## NiSnCl₆ (nickel(II) hexachlorostannate(IV)) (P3̄1c)
r2SCAN+U+rVV10 results
3d-projected electron count per Ni site in the occupied bands: 8.3
band center ε_3d − E_VBM of occupied Ni states: -2.82 eV
5s-projected electron count per Sn site in the occupied bands: 1.1
band center ε_5s − E_VBM of occupied Sn states: -7.92 eV
5p-projected electron count per Sn site in the occupied bands: 1.8
3p-projected electron count per Cl site in the occupied bands: 5.4